Calculated properties

O dangling bond (backed by one Si) near the interface of SiO2 on Si(111), at a depth of 4.2 Å in amorphous SiO2 from interface 1; TASK (remark: one site in one model; the defect moves or rebonds away from this site; the same calculation in HSE06 missed its lab check); transition level above valence band of Si (+1/-1): 0.97 eV